First-principles data

Crystal	Symmetry	Case	Functional	Remark	Isotropic hf interaction constant a of ⁶⁹Ga [MHz]	b(⁶⁹Ga) (axial hf term, A∥ = a + 2b) [MHz]
wurtzite gallium nitride	P6$_3$mc	defect pair of a missing gallium atom and zinc on the gallium site, charge -1, spin 3/2, about C1 symmetry, nucleus: Ga with 4 N at 1.90 to 1.97 Å, 1.9 Å from the atom with the most spin	HSE06	the isotropic part lacks core polarization	-35.9	0.53
β-Ga2O3	C2/m	Cd on Ga's site, charge +1, spin 1, on the Ga site with 6 O at a mean 2.00 Å, about Cs symmetry, nucleus: Ga with 6 O at 1.93 to 2.04 Å, 2.01 Å from the atom with the most spin, mean of 2 alike	r2SCAN on HSE06 geometries	the isotropic part lacks core polarization; in a test radical the isotropic part was over 25% off the all-electron value	-26.3	0.17